Calculated properties

crystal, case, theory, remark, "ΔE_seg (L9 → L2), <0 favourable [eV]", "segregation energy from layer 9 to layer 3 (between dimer rows), negative if favorable [eV]", "segregation energy to the 3rd atomic layer from the 9th, under a dimer row (negative = energetically favored) [eV]", "segregation energy from layer 9 to layer 4 (beneath a dimer row), negative if favorable [eV]", energy of the atom in the sixth layer relative to the ninth layer [eV]
clean Si(001)-(2×1) surface with P as the topmost atomic layer, "neutral Te atom on Si's site, 2.36 nm² slab cell", rev-vdW-DF2//r²SCAN+rVV10, r2SCAN+rVV10 missed its lab check, -1.19, -0.29, -0.08, 0.23, -0.01